Compound, Case, Method, Remark, Standard-state Gibbs free energy change (25 °C) [kJ mol⁻¹]
conversion of singlet distorted octahedral [NbO(OH)₃(H₂O)₂] to singlet trigonal bipyramidal [NbO(OH)₃(H₂O)] in aqueous solution, balanced by liquid water, r2SCAN-D4/SMD//B3LYP-D4 with no outer waters, not checked against measurements, 1.4
"the aqueous conversion of [Zn(C6H4N3)(H2O)5]⁺ (octahedral, singlet, ligand bound by 1 ring N) to [Zn(C6H5N3)(OH)(H2O)3]⁺ (trigonal bipyramidal, singlet, ligand bound by 1 ring N, protonated at ring N)", "balanced by liquid water; ligand, in any protonation state: benzotriazole", r2SCAN-D4/SMD//B3LYP-D4 with no outer waters, not checked against measurements, 18.0
"aqueous conversion of [CeF3(H2O)3] (distorted octahedral, doublet) to [CeF3(H2O)2] (trigonal bipyramidal, doublet)", balanced by liquid water, ωB97M-V/SMD//B3LYP-D4 with no outer waters, not checked against measurements, -0.9
"aqueous conversion of [Hf(C2H5O7P2)(OH)(H2O)3] (pentagonal bipyramidal, singlet, ligand bound by 3 phosphoryl O, protonated at alcohol O and phosphoryl O) to [Hf(C2H5O7P2)(OH)(H2O)4] (dodecahedral, singlet, ligand bound by 3 phosphoryl O, protonated at alcohol O and phosphoryl O)", "balanced by liquid water; ligand, in any protonation state: 1-hydroxyethane-1,1-diphosphonate", ωB97M-V/SMD//B3LYP-D4 with 12 explicit outer waters and a learned potential's vibrations, not checked against measurements; unsure by about 10 kJ/mol, 8.0